Task: estimate the PBEsol+SOC result for Sn substituting for Li in ilmenite-type LiNbO3 (R-3) (1 in 8).
Answer: total spin magnetic moment of the cell 0.994 μ_B, maximum spin magnetic moment on a single atom 0.432 μ_B and highest atom-resolved orbital moment mL in absolute value 0.003 μ_B